Calculated properties

When In2As in P63/mmc is calculated with r2SCAN, the calculated band-gap energy is 0.00 eV.
When AlCoIrTi in F4̄3m (at 16 GPa) is calculated with MS-PBEl, the calculated band-gap energy is 0.00 eV.